Computed values

formula	symmetry	method	remark	result
NiO₄Si	P1	r2SCAN+U	-	max. atomic moment 1.70 μ_B; volume magnetization μ_0M 0.05 T; absolute spin polarisation at the Fermi level 100 %; E(lowest non-FM order) − E(FM) -34 meV per magnetic atom
SrYPd2Bi3	Cmcm	r²SCAN	-	average volume per atom 28.1 Å³/atom
N₄Ta₂Zn	Ima2	r²SCAN	-	calculated band gap 1.35 eV
B₂Co₄TaW	P2₁/m	r²SCAN	-	max. atomic moment 1.20 μ_B; volume magnetization μ_0M 0.00 T; absolute spin polarisation at the Fermi level 0.00 %; E(lowest non-FM order) − E(FM) -26 meV per magnetic atom
Ba₃In₃Mg₂	Cmcm	r²SCAN	-	average volume per atom 35.4 Å³/atom
HgMoSe₆Th	Pc	r2SCAN+rVV10	-	theoretical density 7.34 g/cm^3; formation energy ΔE_cp relative to the most competing phases 124 meV/atom; cohesive energy 4.14 eV/atom; density of states at the Fermi level 0.20 per eV per atom
Fe₃InO₆	P3̄m1	r2SCAN+rVV10	-	theoretical density 5.69 g/cm^3; formation energy ΔE_cp relative to the most competing phases 79 meV/atom; cohesive energy 5.15 eV/atom
GdN₄NbSi	Cc	r²SCAN	-	max. atomic moment 6.89 μ_B; volume magnetization μ_0M 0.00 T; E(lowest non-FM order) − E(FM) -1 meV per magnetic atom
Li2Fe3O5	Cmcm	r2SCAN+U	-	formation energy from the elements -1.82 eV/atom
BaCo₂O₄	I4₁/a	r²SCAN	-	magnetic moment 0.00 μB/atom
TiAg5Hg	P21/m	r²SCAN	-	max. atomic moment 0.63 μ_B; volume magnetization μ_0M 0.00 T; absolute spin polarisation at the Fermi level 0.00 %; E(lowest non-FM order) − E(FM) -8 meV per magnetic atom
CoFe₅GaGe	P4/mmm	r2SCAN with spin-orbit coupling, self-consistent	-	K (self-consistent r2SCAN+SOC) -0.16 MJ/m³; self-consistent r2SCAN magnetic anisotropy energy per magnetic atom -0.016 meV
CoGaIr₂	Fm3̄m	r²SCAN	-	max. atomic moment 2.08 μ_B; volume magnetization μ_0M 0.58 T; absolute spin polarisation at the Fermi level 64 %; E(lowest non-FM order) − E(FM) 57 meV per magnetic atom
La₂O₁₂Re₄Sr	Pmm2	HSE	-	calculated band gap 2.36 eV
ZnAl2Se4	Fd-3m	the RPA on two polymorphs	-	RPA correction to ΔE relative to the starting polymorph 0.0 meV/atom; RPA energy relative to the starting structure 0.0 meV/atom
Bi2Ge2Se5	P-3m1	r2SCAN+D4	-	magnetic moment 0.00 μB/atom
LiTa₅Tm	P6₃/mmc	r²SCAN	4f moments left out	magnetic moment 0.00 μB/atom
Mn₇Nb₃W₃(011̄5) surface	R3m	r²SCAN	-	surface energy 2.66 J m⁻²
CuFeO₅Rh₂	Cmc2₁	r2SCAN+U	-	magnetic moment 0.00 μB/atom
LaN₅Sr₃W	P2₁	r²SCAN	-	magnetic moment 0.00 μB/atom
Ge₅Pt₃	Pmn2₁	r²SCAN	-	average volume per atom 17.9 Å³/atom
CsF₂₆InZr₆	P3m1	r2SCAN+rVV10	-	theoretical density 4.23 g/cm^3; cohesive energy 5.71 eV/atom
CuI₆MoV	P4₂/m	r2SCAN+U+rVV10	-	magnetic moment 0.00 μB/atom
SrO₂ (strontium peroxide)	I4/mmm	HSE	-	calculated band gap 4.68 eV